With PBEsol, we obtain for Mg2La2Ag3AuGa2 (C2) a DOS near EF (about ±0.2 eV) of 0.618 states/eV per atom, an isotropic shear modulus μ (Hill approximation) of 15.47 GPa, a Hill Young's modulus EH of 43.18 GPa, a Poisson's ratio from the Hill-averaged bulk and shear moduli of 0.396, a polycrystalline longitudinal sound velocity of 3.435 km/s and a S-wave velocity of the polycrystalline material of 1.428 km/s.
Calculations on Cu3Au-type Pt3Pb with LDA yield a DOS near EF (about ±0.2 eV) of 0.294 states/eV per atom and a mean Fermi speed of 3.044 10⁵ m/s.
With r2SCAN+D3(BJ), we obtain for 1T-palladium disulfide a DOS near EF (about ±0.2 eV) of 0.279 states/eV per atom and a mean Fermi speed of 3.925 10⁵ m/s.
With r2SCAN+SOC, we obtain for TiNbCSi (Pmm2) a DOS near EF (about ±0.2 eV) of 0.557 states/eV per atom.
With PBEsol, we obtain for Sc2RuZn2 (I4/mmm) a DOS near EF (about ±0.2 eV) of 0.318 states/eV per atom.
With HSE06, we obtain for In2Te (P-3m1) a DOS near EF (about ±0.2 eV) of 0.259 states/eV per atom.
Calculations on ScInAuAl (Pmmm) (keeping the ScInGaAl lattice) with TM yield a DOS near EF (about ±0.2 eV) of 0.425 states/eV per atom.
With r2SCAN, we obtain for NbTiSi (I4/mmm) (on the lattice of ZrTiSi) a DOS near EF (about ±0.2 eV) of 0.691 states/eV per atom.
With r2SCAN, we obtain for SrAuZn2Ga (Imm2) (on the lattice of SrCuZn2Ga) a DOS near EF (about ±0.2 eV) of 0.432 states/eV per atom, a direction-averaged ωp of 5.733 eV and an orientation-averaged ρλ product of 12.20 10⁻¹⁶ Ω m².
With PBEsol, we obtain for Cu2GeSTe2 (Imm2) (+3% axial strain along [001] at fixed cross-section) a DOS near EF (about ±0.2 eV) of 0.279 states/eV per atom, a strain energy of 4.663 meV per atom and a uniaxial stress (tension positive) of 2.116 GPa.
Calculations on TaNb3Mo4 (Pmmm) (+1.6% uniaxial strain along [010], other dimensions held) with HISS yield a DOS near EF (about ±0.2 eV) of 0.572 states/eV per atom, a strain energy of 3.921 meV per atom and a uniaxial stress (tension positive) of 4.591 GPa.
Calculations on Hf3ZrCN3 (Pm-3m) (+0.8% (110) biaxial strain) with r2SCAN yield a DOS near EF (about ±0.2 eV) of 0.272 states/eV per atom, a strain energy of 2.712 meV per atom and an average of the two in-plane principal stresses (tension taken as positive) of 4.458 GPa.